DFT results

## ordered As2S1.5Te1.5, 2D form, in-plane strain: +3%, biaxial
DFT (LDA) results
mean electron effective mass: 0.11 m_e

## Au3NbSe3Te in R3m
DFT-r2SCAN results
mean electron effective mass: 0.25 m_e

## trigonal MgSr2Se3 in P-3m1, #164
TASK results
mean electron effective mass: 0.41 m_e

## C10H5Cl2NO2 in P-1, at 3 GPa
DFT (LDA) results
remark: doubtful
mean electron effective mass: 5.12 m_e

## KBaP in F-43m
AM05 results
mean electron effective mass: 0.26 m_e

## orthorhombic AlMg2SbN4 in Pmn21, #31, -1.5% [001] uniaxial strain
DFT-HSE06 results
mean electron effective mass: 0.26 m_e

## monoclinic silicon tetrafluoride in C2/c, #15
PBEsol+D3(BJ) results
mean electron effective mass: 0.63 m_e

## Y4Ta3NbO16 in C2
DFT-PBEsol results
mean electron effective mass: 4.81 m_e

## Ba4Ga6O12S in I-43m
mBJ results
mean electron effective mass: 0.54 m_e

## triclinic C16H4F10N4 in P-1, #2, P = 4 GPa
r²SCAN+rVV10 results
mean electron effective mass: 2.10 m_e

## tetragonal Mg2K3F7 in I4/mmm, #139, biaxially strained by -3% in the (001) plane
DFT-PBEsol results
mean electron effective mass: 0.57 m_e

## InScB2N4 in P3m1
vdW-DF results
mean electron effective mass: 0.40 m_e

## orthorhombic AlScYN3 in Imm2, #44
r²SCAN+rVV10 results
remark: doubtful
mean electron effective mass: 0.32 m_e

## triclinic C20H28Se4 in P-1, #2
TM results
mean electron effective mass: 1.32 m_e

## monoclinic MnAgNaTe2 in Cm, #8, P = 1 GPa
DFT-PBEsol results
mean electron effective mass: 2.09 m_e

## monoclinic NiN4H6O4 in C2/m, #12, P = 6 GPa
GAM results
mean electron effective mass: 1.40 m_e